Simulation summary

## native copper oxide, modeled as Cu2O(100) with 5.6 bridging OH groups per nm², versus SiOCH, modeled as methylated amorphous SiO2 with 2.8 Si-CH3 and 1.4 OH groups per nm², initial uptake of bis(ethylcyclopentadienyl)ruthenium after the inhibitor acetylacetone (enol) (100 Pa; a full layer wherever it stays), under 10 Pa of precursor
transition-state theory on optB88-vdW//r2SCAN+rVV10 (no better than guessing on published processes) results
remark: r2SCAN+rVV10 missed its lab check on sticking probabilities; first steps on ideal surfaces, not a film's selectivity; one patch of a glass that a learned potential made; the slab may have a lower form; this approach missed its lab check on selectivity; uptake on SiOCH may be too high; uptake on oxidised Cu may be too low
lg of the uptake rate on surface-oxidised Cu relative to that on SiOCH, at 250 °C: -14.8
lg of the uptake rate on surface-oxidised Cu relative to that on SiOCH, at 350 °C: -12.6